Simulation summary

1. O on N's site with added H near the interface of Al2SiO5 on GaN(0001), Al2SiO5/GaN interface 1, gallium-polar (0001) orientation of the GaN, 4.1 Å into the GaN: r²SCAN (remark: one site in one model; its depth differs with its charge; not checked against measurements) hydrogen binding energy referenced to the free atom (Fermi energy at the GaN valence-band maximum, positive if favourable) 2.66 eV, energy cost of removing the bound H as a free atom with E_F at mid-gap of GaN 1.48 eV